First-principles data

| crystal | case | theory | remark | result |
|---|---|---|---|---|
| gaseous SnHCl2⁺ | singlet, cation of: dichlorohydridotin | ωB97X-D3(BJ) | - | harmonic vibrational frequency of mode 1 of 6 (ascending order) 118 cm⁻¹; harmonic vibrational frequency of mode 2 of 6 (ascending order) 406 cm⁻¹; harmonic vibrational frequency of mode 3 of 6 (ascending order) 446 cm⁻¹; harmonic vibrational frequency of mode 4 of 6 (ascending order) 468 cm⁻¹; harmonic vibrational frequency of mode 5 of 6 (ascending order) 534 cm⁻¹; harmonic vibrational frequency of mode 6 of 6 (ascending order) 2075 cm⁻¹ |
| amorphous silicon oxycarbide with 9% C and no H (modelled as Si42C10O64) | reaction Si-C + H2O → Si-OH + H-C of one molecule with one Si-C bond, at one 1.98 Å bond picked for a low product, with the attacked Si bonded to 3 O and 1 C, and the leaving C to 4 Si at angles of 108°, 108° and 120° to the bond | r2SCAN on r2SCAN+rVV10 geometries | the same calculation in r2SCAN+rVV10 missed its lab check on reaction energies; the glass is a bond-switching model | reaction energy ΔE referenced to the isolated molecule and the bare glass, negative if favorable -1.92 eV |
| wurtzite GaN in which Zn replaces 4.17% of the cations and O replaces 4.17% of the anions | fully relaxed, single Ga46Zn2N46O2 SQS, single domain | LDA | not checked against measurements | second-order elastic constant C11 356 GPa; second-order elastic constant C12 137 GPa; second-order elastic constant C13 101 GPa; second-order elastic constant C33 398 GPa; second-order elastic constant C44 93 GPa |
| gaseous RhCp(NH3) | name: ammine(cyclopentadienyl)rhodium | ωB97M-V without VV10//ωB97X-D3(BJ) | not checked against measurements | static isotropic electronic polarizability α_iso 15.4 Å3 |
| cubic perovskite strontium titanium trioxide | Si_Sr | DD-RSH-CAM | the perfect host is probably unstable at 0 K | (2+/0) defect level above the top of the valence band 3.76 eV; (2+/0) defect level below the bottom of the conduction band 0.51 eV |
| amorphous Si3N4 bearing 4.3 NH2 groups and 4.3 NH groups per square nanometer | Hf atom (bonded to 4 I, and to 2 N of the surface) of intact adsorbed HfI4, surface coverage 0.86 nm⁻² | r2SCAN on r2SCAN+rVV10 geometries | one small patch, and a learned potential made the glass; the surface is metastable, as it has a lower form; at best metastable, as a reacted form is lower; less sure, as electrons probably drifted into a level that the hole pulls down | final-state partial charge on Hf from Bader analysis, including the charge of the core hole 1.92 e; Bader electrons gained by the adsorbate upon core-hole creation (overestimates the charge transfer) 0.32 |
| amorphous oxide of In and Zn in the atomic ratio 1:2 | O atom (neighbours Zn at 1.92 Å (which has 4 O), In at 2.06 Å (4 O), In at 2.16 Å (6 O), Zn at 2.22 Å (5 O); 2.39 Å from the defect) at interstitial H (charge 0; as H on metal; nearest metals Zn at 1.7 Å, In at 2.0 Å, Zn at 2.3 Å, In at 2.8 Å and In at 2.9 Å) | LAK on r2SCAN geometries | a learned potential made the glass; the structure isn't a minimum in HSE06; this form is never the stable one in HSE06 | contact hyperfine parameter for O-17 -25.6 MHz; smallest-magnitude ¹⁷O A-tensor principal component -7.2 MHz; oxygen-17 principal hyperfine parameter A of intermediate magnitude -7.3 MHz; largest-magnitude ¹⁷O A-tensor principal component -62.2 MHz |
| gas-phase dissociative ionization e⁻ + Zr(iPr)Cl3 → Zr(iPr)Cl2⁺ + Cl + 2 e⁻ | - | ωB97M-V//ωB97X-D3(BJ) | not checked against measurements | thermodynamic threshold energy at 0 K 11.60 eV |
| a shorted capacitor of wurtzite Al0.86Sc0.14N (0001) between Mo(111) electrodes | 8 cation planes thick, ordered alloy with zigzag chains of the rarer cation, bcc Mo strained to fit the film, abrupt single-domain model | LDA on r2SCAN+rVV10 geometries | the same calculation in r2SCAN+rVV10 missed its lab check; the electrode is strained by up to 5.8%; includes any change in the interface's bonding | electron barrier with polarization pointing away from the electrode minus that with it pointing toward the electrode 0.25 eV |
| bare hexagonal La2O3(0001) | surface O atom (bonded to 3 La, and to Hf of the adsorbate; 0.5 Å above the adsorbate-free surface's top heavy atom) beside the adsorbed product of the step HfCl4 → HfCl3* + Cl*, coverage 0.83 per nm² | r2SCAN ΔSCF on r2SCAN+rVV10 geometries | its lab check passed, but had no case like this; the substrate's O line converged slowly; the product may have lower forms | initial-state O 1s chemical shift referenced to the substrate signal 0.72 eV |
| reaction intermediate on the gas-phase addition pathway from WOF4 and BH3 to WH(BH2O)F4 | singlet, both breaking and forming bonds present | ωB97X-D3(BJ) | - | ΔS with respect to the free reactants at 298 K and 1 bar -144.0 J/(mol K); W···B separation in the additional bonding contact between the reactants 2.44 Å; Mayer bond order (MBO) of the additional W–B bond linking the reactants 0.29; q_Hirshfeld (first reactant fragment) 0.09 e |
| InGaZnO4 in the amorphous state | O atom (bonded to 1 In, 1 Ga and 1 Zn; 3.49 Å from the defect) at interstitial H (charge -1; as a hydroxyl; nearest metals Ga at 2.5 Å, Zn at 2.7 Å, In at 3.0 Å, In at 3.2 Å and Zn at 3.6 Å) | HSE06 on r2SCAN geometries | such values missed their lab check; a learned potential made the glass; metals trap two of the electrons, and in HSE06 such forms are almost never as stable as charge +1; includes a lasting rearrangement of the glass; the sign means little, as η is near 1 | C_Q(¹⁷O) -4.94 MHz |
| a free-standing (-111) film of 3 cation layers cut from monoclinic (P21/c) HfO2 | with 4 × (O replaced by 2 F) on each face per 44 Å² cell | one-shot HSE06 on r2SCAN+rVV10 orbitals and geometries | not checked against measurements | E_surf (mean of both faces, relative to the crystal and free HF and H2O at 0 K) -0.94 J m⁻²; energy measured from bulk monoclinic (P21/c) and reservoirs of free HF and H2O at 0 K -424.6 meV per cation; reaction energy relative to the bare film per O replaced by 2 F, consuming HF and releasing H2O (negative if favorable) -1.407 eV; change in ionization potential relative to the bare film (from the bulk VBM, averaged over both surfaces) 2.60 eV |
| amorphous Si4O5N2 | one H2 molecule, at one cell's lowest site, centred 2.76 Å from the nearest atom of the undisturbed glass, closest contact H to O 2.45 Å | rev-vdW-DF2 on r2SCAN+rVV10 geometries | not checked against measurements; a learned potential made the glass | ΔE_sol (free gas → dissolved state, negative if exothermic) -0.11 eV |
| the reaction CH2OH* → CH2* + OH* on Ir(211) | - | rev-vdW-DF2 | not checked against measurements | ΔrE for separately adsorbed species -0.84 eV |
| reaction MoO2F2(g) + CH3OH(g) → Mo(s) + CO2(g) + H2O(g) + 2 HF(g) | - | optB88-vdW//rev-vdW-DF2 | this method missed its lab check, putting depositions too far uphill | ΔE_elec of reaction 1.50 eV; ΔG_rxn (200 °C, each gas at 1 bar) 0.29 eV; ΔG_rxn (300 °C, each gas at 1 bar) 0.05 eV; ΔG_rxn (400 °C, each gas at 1 bar) -0.19 eV |